Relaxed structures from a DFT study of interstitial Be at the Ga core of the 30° Shockley partial in GaAs (F-43m)

They can include metastable forms and reference structures, such as a clean host or a free molecule. Learned potentials proposed many of the starting structures, and made any amorphous part.

The defect in the perfect supercell (As288BeGa288), relaxed in r2SCAN:
577
Lattice="20.8284 -19.6372 0 20.8284 19.6372 0 0 0 16.0337" pbc="T T T"
Ga 25.453 -13.096 0
As 25.43 -10.64 0.011
Ga 20.826 -9.818 -0.002
Ga 27.73 -9.81 0.04
As 27.76 -7.359 0.014
Ga 23.143 -6.545 0.001
Ga 30.068 -6.532 0.034
As 23.143 -4.091 -0.001
As 30.078 -4.08 0.014
Ga 25.456 -3.271 0.003
Ga 32.378 -3.235 0.04
As 25.458 -0.817 -0.001
As 32.394 -0.79 0.01
Ga 27.772 0.002 0.001
Ga 34.717 0.007 -0.001
Ga 16.211 3.262 0.001
As 16.214 5.712 -0.002
As 11.568 9.048 0.008
Ga 14.052 9.702 0.041
Ga 20.845 9.814 0
As 13.841 12.263 0.007
Ga 19.671 -16.366 2.001
As 19.67 -13.911 2.001
As 26.617 -13.909 2.001
Ga 15.044 -13.088 2.001
Ga 21.983 -13.093 2.002
As 15.042 -10.634 2
As 21.974 -10.639 2.006
As 28.919 -10.634 2.017
Ga 10.416 -9.816 2
Ga 17.356 -9.817 2.001
Ga 24.283 -9.818 2.014
Ga 31.227 -9.806 2.033
As 10.416 -7.362 1.999
As 17.358 -7.363 2.001
As 24.294 -7.364 2.009
As 31.229 -7.353 2.03
Ga 12.73 -6.543 2
Ga 19.672 -6.545 2.002
Ga 26.605 -6.539 2.019
Ga 33.541 -6.534 2.033
As 5.788 -4.089 1.999
As 12.73 -4.089 2
As 19.673 -4.092 2.002
As 26.609 -4.086 2.011
As 33.552 -4.081 2.017
Ga 8.102 -3.27 1.999
Ga 15.045 -3.272 2
Ga 21.986 -3.273 2.004
Ga 28.92 -3.264 2.019
Ga 35.871 -3.275 2.005
As 1.158 -0.82 2
As 8.103 -0.815 2
As 15.046 -0.818 1.999
As 21.988 -0.819 2.002
As 28.927 -0.811 2.009
As 35.872 -0.82 2.001
Ga 3.473 -0.001 1.999
Ga 10.418 0.003 1.999
Ga 17.363 -0.006 2.002
Ga 24.301 0.001 2.003
Ga 31.237 0.018 2.014
Ga 38.187 -0.002 2
As 17.366 2.445 2.004
As 3.473 2.454 2
As 10.418 2.46 1.999
As 24.303 2.455 2.001
As 31.241 2.468 2.006
As 38.185 2.453 2
Ga 5.788 3.273 2
Ga 12.732 3.281 1.991
Ga 19.678 3.269 2.001
Ga 26.616 3.274 2.002
Ga 33.558 3.278 2.002
As 12.732 5.746 1.99
As 19.681 5.723 1.999
As 26.618 5.728 2
As 33.558 5.732 2.001
Ga 8.104 6.548 2.006
Ga 15.062 6.524 2.007
Ga 21.994 6.543 2
Ga 28.93 6.55 2
As 22 8.998 2.003
As 28.931 9.004 1.999
Ga 17.386 9.81 2.007
Ga 24.31 9.818 2.001
As 17.343 12.266 1.989
As 24.303 12.273 1.998
Ga 19.667 13.088 1.99
Ga 26.616 13.093 1.999
As 19.669 15.543 1.999
Ga 21.986 16.362 1.998
As 15.075 8.979 2.108
As 20.829 -17.183 4.004
Ga 23.144 -16.365 4.004
As 16.199 -13.909 4.005
As 23.143 -13.91 4.005
Ga 18.513 -13.091 4.005
Ga 25.457 -13.091 4.006
As 11.573 -10.633 4.004
As 18.508 -10.637 4.006
As 25.451 -10.637 4.011
Ga 13.886 -9.816 4.004
Ga 20.819 -9.818 4.009
Ga 27.764 -9.816 4.024
As 13.887 -7.362 4.005
As 20.826 -7.364 4.008
As 27.765 -7.361 4.019
Ga 9.259 -6.543 4.003
Ga 16.202 -6.545 4.005
Ga 23.139 -6.544 4.013
Ga 30.075 -6.537 4.035
As 9.259 -4.089 4.004
As 16.202 -4.091 4.004
As 23.141 -4.09 4.01
As 30.082 -4.084 4.019
As 37.029 -4.093 4.006
Ga 4.629 -3.273 4.003
Ga 11.573 -3.27 4.004
Ga 18.517 -3.275 4.007
Ga 25.453 -3.268 4.014
Ga 32.396 -3.265 4.024
As 4.63 -0.818 4.004
As 11.574 -0.815 4.003
As 18.519 -0.823 4.007
As 25.457 -0.815 4.01
As 32.398 -0.811 4.011
As 39.343 -0.819 4.004
Ga 0.001 -0.001 4.004
Ga 6.945 0.001 4.004
Ga 13.888 0.005 4
Ga 20.832 -0.002 4.006
Ga 27.769 0.005 4.012
Ga 34.715 0.001 4.006
As 6.945 2.456 4.004
As 13.889 2.461 3.997
As 20.834 2.451 4.005
As 27.772 2.459 4.008
As 34.715 2.456 4.005
Ga 9.26 3.274 4.005
Ga 16.209 3.264 4.007
Ga 23.147 3.272 4.006
Ga 30.083 3.284 4.009
Ga 37.029 3.273 4.005
As 9.26 5.729 4.007
As 16.212 5.715 4.011
As 23.15 5.726 4.004
As 30.086 5.736 4.006
Ga 11.575 6.547 4.007
Ga 18.525 6.54 4.003
Ga 25.462 6.546 4.005
Ga 32.401 6.55 4.005
As 11.57 9.002 4.016
As 18.532 8.996 4.011
As 25.465 9 4.005
Ga 20.842 9.815 4.006
Ga 27.776 9.821 4.004
As 13.885 12.276 4.016
As 20.826 12.271 3.997
As 27.774 12.275 4.003
Ga 16.202 13.089 4.006
Ga 23.141 13.091 3.999
As 23.143 15.546 4.003
Ga 18.516 16.363 4.005
Ga 13.881 9.824 4.072
Ga 19.672 -16.364 6.008
As 19.671 -13.91 6.008
As 26.615 -13.91 6.009
Ga 15.043 -13.089 6.009
Ga 21.984 -13.092 6.009
As 15.041 -10.635 6.009
As 21.979 -10.637 6.01
As 28.929 -10.636 6.019
Ga 10.417 -9.815 6.008
Ga 17.354 -9.817 6.01
Ga 24.29 -9.818 6.012
As 10.416 -7.361 6.008
As 17.358 -7.363 6.011
As 24.297 -7.364 6.016
As 31.245 -7.364 6.022
Ga 12.73 -6.543 6.008
Ga 19.672 -6.546 6.013
Ga 26.609 -6.542 6.022
Ga 33.562 -6.548 6.024
As 5.787 -4.09 6.007
As 12.73 -4.089 6.008
As 19.673 -4.093 6.012
As 26.612 -4.088 6.017
As 33.557 -4.091 6.019
Ga 8.101 -3.271 6.008
Ga 15.045 -3.271 6.007
Ga 21.986 -3.272 6.014
Ga 28.924 -3.267 6.022
Ga 35.872 -3.272 6.013
As 1.158 -0.819 6.008
As 8.102 -0.817 6.008
As 15.046 -0.817 6.004
As 21.988 -0.819 6.012
As 28.928 -0.813 6.016
As 35.872 -0.817 6.009
Ga 3.473 0 6.008
Ga 10.417 0.002 6.008
Ga 17.361 -0.002 6.009
Ga 24.301 0.001 6.014
Ga 31.24 0.011 6.012
Ga 38.187 0 6.009
As 3.473 2.454 6.008
As 10.418 2.456 6.008
As 17.363 2.45 6.012
As 24.303 2.455 6.011
As 31.242 2.464 6.01
As 38.186 2.455 6.008
Ga 5.787 3.272 6.009
Ga 12.734 3.276 6.005
Ga 19.676 3.271 6.007
Ga 26.616 3.274 6.013
Ga 33.557 3.277 6.009
As 12.737 5.729 6.005
As 19.68 5.723 6.007
As 26.618 5.728 6.01
As 33.558 5.731 6.008
Ga 8.101 6.546 6.013
Ga 15.057 6.545 6.013
Ga 21.991 6.544 6.007
Ga 28.93 6.552 6.01
As 15.049 8.998 6.047
As 21.994 8.999 6.011
As 28.932 9.005 6.009
Ga 10.42 9.816 6.024
Ga 17.364 9.807 6.013
Ga 24.305 9.818 6.008
As 17.36 12.267 6.004
As 24.302 12.273 6.003
Ga 19.672 13.087 6.005
Ga 26.615 13.093 6.005
As 19.673 15.544 6.008
Ga 21.986 16.363 6.008
As 20.829 -17.183 8.012
Ga 23.142 -16.366 8.012
As 16.201 -13.907 8.012
As 23.141 -13.911 8.012
Ga 18.514 -13.09 8.013
Ga 25.454 -13.093 8.012
As 11.572 -10.634 8.013
As 18.511 -10.636 8.014
As 25.445 -10.639 8.013
Ga 13.886 -9.816 8.014
Ga 20.824 -9.818 8.014
Ga 27.756 -9.821 8.014
As 13.886 -7.362 8.013
As 20.831 -7.364 8.018
As 27.772 -7.365 8.021
Ga 9.258 -6.544 8.012
Ga 16.2 -6.543 8.014
Ga 23.145 -6.545 8.022
Ga 30.086 -6.544 8.022
As 9.258 -4.09 8.012
As 16.201 -4.09 8.013
As 23.144 -4.091 8.019
As 30.088 -4.089 8.021
As 37.032 -4.093 8.011
Ga 4.629 -3.273 8.012
Ga 11.572 -3.271 8.012
Ga 18.516 -3.274 8.015
Ga 25.457 -3.271 8.021
Ga 32.398 -3.256 8.015
As 4.63 -0.818 8.012
As 11.574 -0.817 8.012
As 18.518 -0.822 8.013
As 25.459 -0.818 8.019
As 32.399 -0.805 8.013
As 39.344 -0.818 8.012
Ga 0.001 0 8.012
Ga 6.944 0 8.012
Ga 13.89 0 8.009
Ga 20.83 0 8.015
Ga 27.772 0 8.021
Ga 34.716 0.006 8.012
As 6.945 2.454 8.012
As 13.893 2.451 8.005
As 20.833 2.453 8.013
As 27.774 2.455 8.018
As 34.715 2.459 8.012
Ga 9.26 3.273 8.013
Ga 16.205 3.281 8.013
Ga 23.145 3.273 8.014
Ga 30.085 3.28 8.014
Ga 37.03 3.276 8.012
As 9.262 5.726 8.011
As 16.203 5.73 8.019
As 23.148 5.727 8.012
As 30.087 5.733 8.014
Ga 11.578 6.547 8.014
Ga 18.514 6.548 8.004
Ga 25.46 6.547 8.013
Ga 32.401 6.549 8.013
As 11.609 8.999 7.997
As 18.514 8.999 8.018
As 25.464 9.001 8.011
Ga 20.824 9.813 8.012
Ga 27.775 9.822 8.012
As 13.9 12.24 7.996
As 20.836 12.27 8.005
As 27.772 12.276 8.011
Ga 16.202 13.087 8.013
Ga 23.146 13.09 8.008
As 23.144 15.545 8.011
Ga 18.516 16.363 8.013
Ga 13.967 9.762 8.122
Ga 19.673 -16.363 10.016
As 19.671 -13.909 10.017
As 26.611 -13.913 10.015
Ga 15.044 -13.088 10.017
Ga 21.985 -13.092 10.017
As 15.043 -10.634 10.018
As 21.979 -10.637 10.018
As 28.915 -10.641 10.01
Ga 10.415 -9.816 10.017
Ga 17.356 -9.816 10.018
Ga 24.29 -9.819 10.016
As 10.415 -7.362 10.017
As 17.358 -7.362 10.018
As 24.307 -7.364 10.026
As 31.269 -7.381 10.005
Ga 12.729 -6.543 10.017
Ga 19.672 -6.545 10.02
Ga 26.624 -6.545 10.028
Ga 33.577 -6.527 9.965
As 5.787 -4.09 10.016
As 12.729 -4.089 10.017
As 19.673 -4.092 10.02
As 26.617 -4.092 10.026
As 33.557 -4.075 10.01
Ga 8.101 -3.272 10.016
Ga 15.044 -3.271 10.017
Ga 21.986 -3.272 10.021
Ga 28.933 -3.28 10.028
Ga 35.877 -3.267 10.012
As 1.158 -0.82 10.015
As 8.102 -0.818 10.016
As 15.045 -0.818 10.015
As 21.987 -0.818 10.02
As 28.932 -0.823 10.026
As 35.874 -0.812 10.015
Ga 3.472 -0.002 10.016
Ga 10.417 0.003 10.015
Ga 17.36 -0.002 10.015
Ga 24.3 0.002 10.021
Ga 31.241 0.012 10.016
Ga 38.189 0.004 10.015
As 17.363 2.449 10.011
As 3.471 2.453 10.016
As 10.421 2.456 10.015
As 24.302 2.455 10.019
As 31.242 2.464 10.018
As 38.187 2.458 10.016
Ga 5.785 3.269 10.015
Ga 12.739 3.277 10.006
Ga 19.674 3.275 10.014
Ga 26.615 3.275 10.02
Ga 33.558 3.277 10.017
As 12.769 5.723 9.991
As 19.674 5.727 10.011
As 26.617 5.729 10.018
As 33.558 5.731 10.017
Ga 8.098 6.54 10.012
Ga 21.986 6.544 10.014
Ga 28.929 6.55 10.018
Ga 15.063 6.67 9.993
As 21.995 8.999 10.01
As 28.93 9.004 10.017
Ga 10.404 9.796 9.965
Ga 17.248 9.76 9.993
Ga 24.305 9.818 10.014
As 17.376 12.238 9.991
As 24.302 12.273 10.014
Ga 19.672 13.081 10.005
Ga 26.615 13.092 10.016
As 19.673 15.541 10.015
Ga 21.985 16.362 10.015
As 14.932 9.08 10.237
As 20.831 -17.179 12.021
Ga 23.144 -16.364 12.02
As 16.201 -13.907 12.021
As 23.141 -13.91 12.021
Ga 18.515 -13.09 12.021
Ga 25.455 -13.095 12.019
As 11.573 -10.634 12.021
As 18.513 -10.636 12.022
As 25.443 -10.639 12.02
Ga 13.886 -9.816 12.022
Ga 20.826 -9.818 12.023
Ga 27.752 -9.823 12.01
As 13.886 -7.362 12.021
As 20.83 -7.364 12.024
As 27.789 -7.369 12.039
Ga 30.112 -6.562 11.992
Ga 9.258 -6.544 12.021
Ga 16.201 -6.544 12.022
Ga 23.144 -6.545 12.025
As 9.258 -4.089 12.021
As 16.201 -4.09 12.022
As 23.144 -4.091 12.025
As 30.097 -4.104 12.039
As 37.041 -4.077 12.016
Ga 4.627 -3.275 12.02
Ga 11.572 -3.27 12.021
Ga 18.515 -3.272 12.023
Ga 25.457 -3.271 12.027
Ga 32.399 -3.25 12.01
As 4.627 -0.822 12.021
As 11.574 -0.816 12.02
As 18.516 -0.819 12.021
As 25.459 -0.818 12.025
As 32.399 -0.801 12.02
As 39.349 -0.809 12.02
Ga 0.006 0.004 12.02
Ga 6.941 -0.006 12.02
Ga 13.888 0.003 12.019
Ga 20.829 0.002 12.023
Ga 27.772 0.001 12.025
Ga 34.718 0.007 12.019
As 6.937 2.446 12.02
As 13.892 2.456 12.014
As 20.831 2.455 12.02
As 27.773 2.456 12.024
As 34.716 2.46 12.021
Ga 9.25 3.261 12.017
Ga 16.208 3.276 12.009
Ga 23.143 3.274 12.022
Ga 30.086 3.279 12.023
Ga 37.031 3.276 12.021
As 9.25 5.712 12.016
As 16.207 5.721 11.977
As 23.145 5.728 12.02
As 30.087 5.732 12.022
Ga 11.573 6.499 11.974
Ga 18.516 6.546 12.017
Ga 25.458 6.547 12.021
Ga 32.401 6.549 12.021
As 11.518 8.934 11.951
As 18.524 8.997 11.977
As 25.46 9.001 12.02
Ga 20.829 9.812 12.009
Ga 27.772 9.821 12.021
As 13.931 12.347 11.951
As 20.831 12.268 12.013
As 27.772 12.275 12.02
Ga 16.246 13.107 11.974
Ga 23.142 13.089 12.018
As 23.142 15.544 12.02
Ga 18.524 16.376 12.017
Ga 13.333 10.21 12.984
Ga 33.629 -6.398 13.911
Ga 10.3 9.703 13.911
Ga 19.675 -16.362 14.025
As 19.672 -13.908 14.026
As 26.603 -13.92 14.026
Ga 15.044 -13.089 14.026
Ga 21.986 -13.091 14.026
As 15.043 -10.635 14.026
As 21.982 -10.637 14.028
Ga 10.416 -9.816 14.025
Ga 17.356 -9.817 14.026
Ga 24.294 -9.817 14.029
As 10.416 -7.362 14.025
As 17.358 -7.363 14.026
As 24.303 -7.364 14.03
Ga 12.73 -6.543 14.025
Ga 19.672 -6.545 14.028
Ga 26.616 -6.543 14.035
As 5.787 -4.09 14.025
As 12.73 -4.089 14.025
As 19.673 -4.092 14.027
As 26.615 -4.09 14.032
Ga 8.101 -3.272 14.025
Ga 15.044 -3.271 14.025
Ga 21.986 -3.272 14.029
Ga 28.928 -3.273 14.035
Ga 35.889 -3.252 14.02
As 1.157 -0.821 14.025
As 8.102 -0.817 14.025
As 15.045 -0.817 14.024
As 21.988 -0.818 14.027
As 28.93 -0.818 14.029
As 35.878 -0.803 14.026
Ga 3.471 -0.004 14.025
Ga 10.417 0.001 14.025
Ga 17.36 0.002 14.025
Ga 24.301 0.001 14.028
Ga 31.241 0.008 14.028
Ga 38.193 0.008 14.025
As 3.468 2.45 14.026
As 10.418 2.456 14.022
As 17.36 2.455 14.021
As 24.302 2.455 14.026
As 31.243 2.461 14.027
As 38.189 2.461 14.026
Ga 5.782 3.264 14.025
Ga 12.735 3.27 14.019
Ga 19.674 3.272 14.025
Ga 26.615 3.274 14.027
Ga 33.558 3.277 14.026
As 12.751 5.728 13.991
As 19.677 5.725 14.02
As 26.617 5.729 14.025
As 33.558 5.73 14.026
Ga 8.088 6.524 14.02
Ga 15.087 6.5 14.002
Ga 21.989 6.546 14.024
Ga 28.929 6.549 14.026
As 15.137 8.935 14.036
As 21.988 9 14.02
As 28.931 9.003 14.025
Ga 17.417 9.794 14.002
Ga 24.301 9.818 14.024
As 17.365 12.254 13.991
As 24.301 12.273 14.023
Ga 19.677 13.088 14.018
Ga 26.615 13.092 14.024
As 19.672 15.543 14.022
Ga 21.986 16.362 14.025
As 28.825 -10.657 14.057
As 31.259 -7.374 14.078
As 33.542 -3.985 14.057
Be 12.27 10.963 14.83
As 20.826 -17.187 16.03
Ga 23.141 -16.369 16.03
As 16.201 -13.907 16.03
As 23.139 -13.913 16.031
Ga 18.515 -13.09 16.03
As 11.573 -10.634 16.029
As 18.513 -10.636 16.031
Ga 13.886 -9.816 16.03
As 13.887 -7.362 16.029
As 20.83 -7.364 16.032
Ga 9.259 -6.544 16.029
Ga 16.201 -6.544 16.03
As 9.259 -4.089 16.029
As 16.201 -4.09 16.03
As 37.015 -4.106 16.027
Ga 4.631 -3.271 16.029
Ga 11.573 -3.271 16.029
Ga 18.516 -3.273 16.03
As 4.633 -0.815 16.029
As 11.574 -0.817 16.029
As 18.517 -0.82 16.029
As 39.339 -0.826 16.029
Ga 6.948 0.004 16.029
Ga 13.888 0.001 16.028
Ga 20.831 0 16.031
As 6.95 2.462 16.029
As 13.891 2.456 16.025
As 20.832 2.453 16.028
As 27.773 2.456 16.031
As 34.715 2.46 16.031
Ga 9.268 3.281 16.027
Ga 23.145 3.273 16.03
Ga 30.085 3.278 16.032
Ga 37.03 3.276 16.03
As 9.268 5.747 16.027
As 23.148 5.727 16.028
As 30.087 5.732 16.03
Ga 11.599 6.53 15.989
Ga 18.526 6.539 16.027
Ga 25.46 6.546 16.029
Ga 32.401 6.549 16.03
As 18.535 8.995 16.032
As 25.461 9.001 16.027
Ga 27.773 9.821 16.028
As 20.831 12.27 16.025
As 27.773 12.275 16.028
Ga 16.224 13.072 15.989
Ga 23.145 13.091 16.028
As 23.145 15.547 16.029
Ga 18.511 16.353 16.027
Ga 20.826 19.631 16.029
